BLYP predicts that L1₁-ordered CuPt (under biaxial strain of +2% in the (0001) plane, other dimensions fixed) (remark: doubtful) has an E$_{strain}$ of 12.15 meV/atom. MACE-MPA-0 (machine-learned potential) predicts that Ru$_5$Nb$_3$MoTi [Pm] (+3% [100] uniaxial strain) has an E$_{strain}$ of 17.38 meV/atom and an applied uniaxial stress (σ > 0 for tension) of 2.417 GPa. Tersoff (force field) predicts that ordered Ge$_{0.9}$Si$_{0.1}$ [I-4m2] (sheared by +1.12% between the [001] and [110] axes) has an E$_{strain}$ of 0.590 meV/atom and a shear stress of 0.752 GPa. r2SCAN+rVV10 predicts that AlGa$_2$As$_3$ [P3m1] (+3% equibiaxial strain in (0001)) has an E$_{strain}$ of 20.31 meV/atom and a mean in-plane normal stress in the tension-positive convention of 4.640 GPa.